Calculated properties

HSE06 predicts that an O vacancy with added NH near the interface of amorphous HfO₂ on amorphous In₂O₃ (distance from interface 1 into the amorphous In₂O₃: 1.3 Å) (remark: one site in one model; one charge is only metastable; the glass itself may hold the carrier; the passivant doesn't stay bonded at the defect; a nearby site is lower; a lower state of another sort isn't counted; includes a wider rearrangement of the stack; its depth differs with its charge; this method missed its lab check) has a +4/+3 CTL referenced to the VBM of amorphous In₂O₃ of 2.61 eV.